compound & case & method & remark & q_Si (IAO, ground state) [e] \\
\hline
Si(110)–SiO2 interface & Si atom (bonded to 3 Si at 2.29 to 2.33 Å; 0.0 Å from the defect's centre; 1.1 Å into the Si from the interface) at a Si dangling bond (backed by three Si, a centre of the Pb family) (charge +1; 1.1 Å into the Si from the interface) in a stack & HSE06 & one small model of the interface & 0.14 \\
HfO2/SiO2/Si(001) structure with nitridation of the SiO2 layer & Si atom (bonded to 1 O at 1.72 Å and 3 Si at 2.31 to 2.53 Å; 0.4 Å into the Si from the Si/SiO2 interface at the channel's upper face) in a stack & HSE06 & one small model of the interface & 0.57 \\